* rhombohedral NaPS₃ in R3c, no. 161: r2SCAN+rVV10 magnetic moment per atom 0.00 μB/atom
* rhombohedral HoAl₃(BO₃)₄ in R32, no. 155: r2SCAN (remark: 4f moments left out) magnetic moment per atom 0.00 μB/atom
* 2H-LiNbSe₂: r2SCAN+rVV10 magnetic moment per atom 0.00 μB/atom
* tetragonal BaPbMo₂O₈ in I4̄, no. 82: r2SCAN magnetic moment per atom 0.00 μB/atom
* W3NiP2 in P21/m: r2SCAN magnetic moment per atom 0.00 μB/atom
* orthorhombic TaNiB₂ in Pnma, no. 62: r2SCAN magnetic moment per atom 0.00 μB/atom
* Pd5AlI2 in I4/mmm: r2SCAN+rVV10 magnetic moment per atom 0.00 μB/atom
* orthorhombic Sc₂TiPt₃ in Immm, no. 71: r2SCAN magnetic moment per atom 0.00 μB/atom
* hexagonal LaPdSn in P6₃/mmc, no. 194: r2SCAN magnetic moment per atom 0.17 μB/atom
* cubic Nb₁₂AlSiSb₂ in Fm3̄, no. 202: r2SCAN magnetic moment per atom 0.00 μB/atom
* tetragonal CsPd₂As₂ in P4/mmm, no. 123: r2SCAN (remark: the magnetic order is undecided) magnetic moment per atom 0.00 μB/atom
* ThP3 in P63/mmc: r2SCAN magnetic moment per atom 0.00 μB/atom
* tetragonal Li₄Ru in I4/m, no. 87: r2SCAN magnetic moment per atom 0.00 μB/atom
* rhombohedral TbScS₂ in R3̄m, no. 166: r2SCAN (remark: 4f moments left out) magnetic moment per atom 0.00 μB/atom
* hexagonal Re₂AlB in P6₃/mmc, no. 194: r2SCAN magnetic moment per atom 0.00 μB/atom
* double perovskite NiMnIn₂O₆: r2SCAN+U magnetic moment per atom 0.50 μB/atom
* orthorhombic ZrNiGe in Pnma, no. 62: r2SCAN magnetic moment per atom 0.00 μB/atom
* cubic Pt₄Al₅Si₃ in P4̄3m, no. 215: r2SCAN magnetic moment per atom 0.00 μB/atom
* cubic TmTl₇ in Im3̄m, no. 229: r2SCAN (remark: 4f moments left out) magnetic moment per atom 0.00 μB/atom
* trigonal CuRhTe₂ in P3̄m1, no. 164: r2SCAN+rVV10 magnetic moment per atom 0.00 μB/atom
* trigonal KZr₃C₂O₂ in P3m1, no. 156: PBEsol magnetic moment per atom 0.00 μB/atom
* cubic Mg₂PtZn in Fm3̄m, no. 225: r2SCAN+rVV10 magnetic moment per atom 0.00 μB/atom
* Na2Ti5C3O4 in R-3m: r2SCAN magnetic moment per atom 0.00 μB/atom
* full-Heusler Pd₂TiSn: r2SCAN magnetic moment per atom 0.00 μB/atom
* cubic Fr₂Pb₂O₃ in I2₁3, no. 199: r2SCAN+rVV10 magnetic moment per atom 0.00 μB/atom
* BaPt2Cd4 in P42/mnm: r2SCAN magnetic moment per atom 0.00 μB/atom
* tetragonal CoAlSi in P4/nmm, no. 129: r2SCAN magnetic moment per atom 0.00 μB/atom
* rhombohedral Ba₄P₂I in R3̄m, no. 166: optB86b-vdW magnetic moment per atom 0.00 μB/atom
* MgIr4GaAl2 in P4/mmm: r2SCAN magnetic moment per atom 0.00 μB/atom
* orthorhombic Li₃MgZn₂N₃ in Imm2, no. 44: HSE06 magnetic moment per atom 0.00 μB/atom
* cubic ZrHgCd in F4̄3m, no. 216: r2SCAN magnetic moment per atom 0.00 μB/atom
* cubic Laves phase SrPd2 in Fd-3m: PBEsol magnetic moment per atom 0.00 μB/atom